{"formula": "NiSrF₆", "sg": "R3̄", "xc": "the RPA on formation and cohesion (on r2SCAN's orbitals)", "E_coh (RPA) [eV atom⁻¹]": 3.77, "RPA-calculated E_form [eV atom⁻¹]": -2.50}
{"formula": "CaTe", "sg": "P6₃/mmc", "xc": "the RPA on formation and cohesion (on r2SCAN's orbitals)", "E_coh (RPA) [eV atom⁻¹]": 3.75, "RPA-calculated E_form [eV atom⁻¹]": -1.86, "experimental value": "CaTe (B1, Fm-3m): formation enthalpy = -263.6 kJ/mol (298.15 K); CaTe (Fm-3m): cohesive energy = 662 kJ/mol (heats of formation)"}
{"formula": "TiPt6In", "sg": "Fm-3m", "xc": "the RPA on formation and cohesion (on r2SCAN's orbitals)", "E_coh (RPA) [eV atom⁻¹]": 5.73}
{"formula": "α-Bi₂Te₃", "xc": "the RPA on formation and cohesion (on r2SCAN's orbitals)", "E_coh (RPA) [eV atom⁻¹]": 2.59, "RPA-calculated E_form [eV atom⁻¹]": -0.25, "experimental value": "cohesive energy = 2.34 eV per atom (heats of formation), formation enthalpy = -77.4 kJ/mol (298 K)"}
{"formula": "Zr3Nb2Sn2Si", "sg": "Ima2", "xc": "the RPA on formation and cohesion (on r2SCAN's orbitals)", "E_coh (RPA) [eV atom⁻¹]": 5.97}
{"formula": "ordered Zr₀.₅Ti₀.₅O₂", "sg": "P2/c", "xc": "the RPA on formation and cohesion (on r2SCAN's orbitals)", "E_coh (RPA) [eV atom⁻¹]": 6.77}
{"formula": "Zr₃Y₄O₁₂", "sg": "P1̄", "xc": "the RPA on formation and cohesion (on r2SCAN's orbitals)", "E_coh (RPA) [eV atom⁻¹]": 7.24}
{"formula": "FeCoLi₃S₄", "sg": "P1", "xc": "the RPA on formation and cohesion (on r2SCAN's orbitals)", "E_coh (RPA) [eV atom⁻¹]": 3.58}